DFT results

| Crystal | Space group | Theory | Bulk modulus B0 [GPa] |
|---|---|---|---|
| ordered Na₂Se₀.₅S₀.₅ | P4/mmm | PBEsol | 28 |
| HgZn2S3 | R3m | Stillinger-Weber (force field) | 86 |
| Ca₂Cu₃ | P3̄m1 | HISS | 33 |
| Ti₃ZnC | P6₃/mmc | PBEsol | 132 |
| Sr₂SbCl | R3̄m | PET-OMat-S (machine-learned potential) | 21 |
| Ca₆Cu₂AuBi₃ | Immm | PET-OMat-S (machine-learned potential) | 36 |
| K₃AuS₂ | R3̄c | PET-OMAD-S (machine-learned potential) | 21 |
| SrBe2P2 | I4/mmm | SOGGA11 | 63 |